First-principles data

hexagonal ordered Ta₀.₅Nb₀.₅C (space group P-6m2) by optB88-vdW => density of states within about 0.4 eV of the Fermi level 0.722 states/eV per atom
hexagonal ordered W₀.₅Mo₀.₅Se₂ (space group P-6m2), vanadium-on-W substitution, 1 in every 4 substituted by rev-vdW-DF2 => lattice constant a 3.310 Å, lattice constant c 12.92 Å, mean distance from the doped site to its 6 nearest neighbours 2.496 Å, change in volume per atom -0.678 %
Ga₂O₃ (gallium(III) oxide), film with its surfaces parallel to the (100) planes, ~12 Å thick by AM05 => calculated band gap 2.01 eV
NaBeSb (space group P63/mmc), neutral Sb vacancy, under -1.6% of biaxial strain in the (0001) plane, 24-atom cell by PBE0 (remark: doubtful) => net spin moment of the cell 1 μB
monoclinic PtPdTe₄ (space group P2₁/c), neutral missing Te atom (next to 1 Pd, 2 Pt and 1 Te), 24-atom cell, chemical potentials of the pure elements by rVV10 (remark: doubtful) => defect formation energy 1.52 eV
AlBN2 (space group R3m), (11-20) surface, 14.2 Å film by hybrid DFT (HSE06) (remark: doubtful: the cells may differ in a second way, such as a distortion that only some of them made, so their differences needn't come from the stated change) => calculated band gap 3.55 eV
monoclinic TaVF (space group Cm), (010) slab, 7.6-Å-thick slab by DFT-LDA => calculated band gap 0.00 eV
ScInN2 (space group Pmm2), Pb substituting for In (site 1 of 3), 1 in 6 by DFT-LDA (remark: doubtful: it includes the strain energy of another functional's geometry) => substitution energy 2.18 eV